DFT results

crystal & symmetry & theory & result \\
\hline
Cs$_2$SrCl$_4$ & #139 & HSE06 & elastic constant C$_{13}$ 7.84 GPa; elastic constant C$_{33}$ 31.53 GPa; elastic constant C$_{44}$ 4.96 GPa; ν$_{VRH}$ 0.301; longitudinal sound velocity v$_l$ (polycrystalline) 2.986 km/s; aggregate shear-wave velocity V$_S$ 1.595 km/s \\
RuPtAl$_2$ & #123 & PBEsol & elastic constant C$_{13}$ 162.7 GPa; elastic constant C$_{33}$ 311.7 GPa; elastic constant C$_{44}$ 122.3 GPa; polarization-averaged intraband plasma energy 4.837 eV; ħω_p,ab 4.724 eV; free-carrier plasma energy in the c direction 5.056 eV \\
CsScTe$_2$ & #160 & PBEsol & elastic constant C$_{13}$ 19.96 GPa; elastic constant C$_{33}$ 67.35 GPa; elastic constant C$_{44}$ 19.86 GPa; ν$_{VRH}$ 0.261; longitudinal sound velocity v$_l$ (polycrystalline) 3.282 km/s; aggregate shear-wave velocity V$_S$ 1.867 km/s \\
RbTlSe & #160 & HSE12s+SOC & elastic constant C$_{13}$ 11.97 GPa; elastic constant C$_{33}$ 23.15 GPa; elastic constant C$_{44}$ 9.15 GPa; ν$_{VRH}$ 0.295; longitudinal sound velocity v$_l$ (polycrystalline) 2.095 km/s; aggregate shear-wave velocity V$_S$ 1.130 km/s \\
BaAg$_2$ & #191 & PBEsol & elastic constant C$_{13}$ 25.89 GPa; elastic constant C$_{33}$ 38.74 GPa; elastic constant C$_{44}$ 18.83 GPa; ν$_{VRH}$ 0.315; longitudinal sound velocity v$_l$ (polycrystalline) 2.962 km/s; aggregate shear-wave velocity V$_S$ 1.538 km/s \\
Ti$_2$ZnSn & #123 & PBEsol & elastic constant C$_{13}$ 79.67 GPa; elastic constant C$_{33}$ 171.2 GPa; elastic constant C$_{44}$ 61.75 GPa; polarization-averaged intraband plasma energy 3.817 eV; ħω_p,ab 4.080 eV; free-carrier plasma energy in the c direction 3.226 eV \\
BiGaSO6 & P312 & PBEsol & elastic constant C$_{13}$ 96.99 GPa; elastic constant C$_{33}$ 220.9 GPa; elastic constant C$_{44}$ 76.29 GPa; ν$_{VRH}$ 0.311; longitudinal sound velocity v$_l$ (polycrystalline) 6.244 km/s; aggregate shear-wave velocity V$_S$ 3.269 km/s \\
KAlS2 & R-3m & HSE06 & elastic constant C$_{13}$ 27.46 GPa; elastic constant C$_{33}$ 118.5 GPa; elastic constant C$_{44}$ 32.29 GPa; ν$_{VRH}$ 0.253; longitudinal sound velocity v$_l$ (polycrystalline) 6.402 km/s; aggregate shear-wave velocity V$_S$ 3.679 km/s \\